Within PBEsol, a (111) slab of Si (12.6 Å film, hydrogen-capped) is found to have an electron affinity of 3.84 eV. Within PBE+D3(BJ), a 2D slab of W2MoS3Se3 (Cm) (2 layers) is found to have a cleavage energy of 0.57 J/m². γ-TiAl was studied in EAM (force field), where its energy of mixing from Al and Ti in the Fm-3m structure equals -409.3 meV/atom. A Ta-on-Ti substitution in h-TiAl2 (1 in 12) was studied in PET-MAD-S 1.6 (machine-learned potential), where its substitution energy equals 0.47 eV. Within SevenNet-l3i5 (machine-learned potential), a Ni-on-Au substitution in intermetallic AuLi3 (Fm-3m) (1 in 8) is found to have a substitution energy of 1.75 eV. A (11-20) slab of beta-CuCl (7.4 Å film) was studied in PBE, where its ionization potential equals 5.29 eV. intermetallic NbW6 (Fmmm) was studied in AM05, where its density of states within about 0.4 eV of the Fermi level equals 0.422 states/eV per atom. Te substituting for Sb in KCdSb (P4/nmm) (1 in 8) was studied in PET-OMat-S (machine-learned potential), where its substitution energy equals -0.69 eV. Al3InGa2Te4S4 (Pm) was studied in PBE, where its density equals 4.431 g/cm³, its mean distance to the nearest neighbour equals 2.513 Å, its lattice constant a equals 6.674 Å, its lattice constant b equals 3.923 Å, its lattice constant c equals 13.96 Å and its β of the conventional cell equals 93.12 °. Within PBE+D3, a (110) slab of rock-salt LiH (14.1 Å film) (remark: doubtful: it includes the strain energy of another functional's geometry) is found to have a surface energy of 1.01 J/m². Within PBEsol, a (110) slab of D03 Fe3Si (5.9 Å film) is found to have a net moment of 1.50 μB per atom. strontium tin bismuth phosphide (Sr2SnBiP2) (P4mm) was studied in PBE, where its lattice constant a equals 4.446 Å, its lattice constant c equals 9.105 Å, its density equals 5.212 g/cm³, its mean distance to the nearest neighbour equals 2.709 Å and its mean distance from Bi to its nearest neighbour equals 2.577 Å.